Mn4GeSe2 in I4/mmm
functional: r²SCAN
E_form: -0.57 eV atom⁻¹

(010)-oriented Fr3KPt2BiSb3 surface in Pmn21
functional: r2SCAN+rVV10
surface energy γ: 0.23 J m-2

AgSbS2 in P4122
functional: r²SCAN
net magnetic moment μ: 0.00 μ_B/atom

CuHg2Si2F13 in P-1, no spin
functional: r²SCAN
E_form: -2.51 eV atom⁻¹

Li4Pm2TlIn in P4/mmm
functional: r2SCAN+rVV10
elastic shear modulus: 36.2 GPa
elastic modulus: 86 GPa

epidote (Ca2FeAl2Si3O12(OH))
functional: r2SCAN+U
density ρ: 3.48 g/cc
energy relative to competing phases: 0 meV/atom
lab value: density = 3.4 g/cm³ (epidote)

SiAs9 in C2/m, start: HSE06
functional: derived from G₀W₀@HSE06
G₀W₀ quasiparticle gap opening relative to HSE06: 0.53 eV

Mg3VN2Se2 in Pca21
functional: r2SCAN+rVV10
E_form: -1.30 eV atom⁻¹

Li4Ba4ScB30 in P4/m
functional: r²SCAN
calculated band gap: 0.00 eV

CoPd7Si4 in P-62m
functional: r²SCAN
E_form: -0.58 eV atom⁻¹

Nb in Im-3m
functional: r²SCAN
B0: 176 GPa
lab value: bulk modulus = 170.2 GPa (298 K, isothermal)

Zr3Nb2Ge3 in P4bm
functional: r²SCAN
V/N: 18.6 A^3/atom

Fe3GaO6 in Pna21, transition: Curie
functional: HSE06 fit to orders
Curie temperature TC in the mean-field approximation (energy-mapping method, HSE06): 644 K
HSE06 Weiss constant from a fit to ordered spin states: -699 K
spin-wave bandwidth (HSE06, total-energy mapping): 92 meV
HSE06 spin wave stiffness coefficient from exchange constants fitted to spin configurations: 180 meV Å²

SrY2NiO5 in P212121
functional: r2SCAN+U
density ρ: 5.41 g/cc
energy relative to competing phases: 147 meV/atom

MnCo2B4 in Immm
functional: r²SCAN
net magnetic moment μ: 0.00 μ_B/atom

V2MoO5 in C2/m
functional: r2SCAN+U
remark: the magnetic order is undecided
highest magnetic moment on any atom: 1.51 μ_B
magnetization: 0.00 T
absolute DOS spin polarization at EF: 0.00 %
lowest energy among non-FM spin configurations, referenced to FM: -5 meV per magnetic atom

AlCr4SiS8 in P21
functional: r2SCAN+U
E_form: -0.89 eV atom⁻¹

Ti2Mn3Al in C2/m
functional: r²SCAN
remark: the magnetic order is undecided
net magnetic moment μ: 0.21 μ_B/atom

Hf2FeC2 in I4/mmm
functional: r²SCAN
E_form: -0.72 eV atom⁻¹

TaCO4 in R-3
functional: r2SCAN+rVV10
density ρ: 4.80 g/cc
energy relative to competing phases: 60 meV/atom
E_coh per atom: 6.86 eV atom⁻¹

LiMgNiMoO4 in I-4m2
functional: r2SCAN+U
net magnetic moment μ: 0.00 μ_B/atom

YReNSeF2 in P-1
functional: r2SCAN+rVV10
V/N: 16.4 A^3/atom

Na2S4O6·2H2O in C2
functional: r2SCAN+rVV10
E_form: -1.32 eV atom⁻¹
lab value: Na2S4O6(H2O)2 (phase not stated): formation enthalpy = -550 kcal/mol (298 K)

Ba2MoN2 in Pmmn
functional: r²SCAN
net magnetic moment μ: 0.00 μ_B/atom

GaNbMoO7 in P21/c
functional: r2SCAN+rVV10
net magnetic moment μ: 0.00 μ_B/atom

Fe21Al9O40 in C2
functional: r2SCAN+U
B0: 187 GPa

Fe8Ti3O18 in P3
functional: r2SCAN+U
E_form: -2.15 eV atom⁻¹

Au2Sc2SnS4 in Cm
functional: r2SCAN+rVV10
E_form: -1.30 eV atom⁻¹

Fe2VSi in Fm-3m
functional: r²SCAN
elastic shear modulus: 132 GPa
elastic modulus: 326 GPa

ThC in R3m
functional: r²SCAN
remark: without spin-orbit coupling
calculated band gap: 0.06 eV
lab value: ThC (Fm-3m): band gap = 0 eV (a metal, no gap)

LiScO2 in I41/amd
functional: r²SCAN
elastic shear modulus: 87 GPa
elastic modulus: 214 GPa

Ba3SrCu2Se4 in P21
functional: r²SCAN
V/N: 30.5 A^3/atom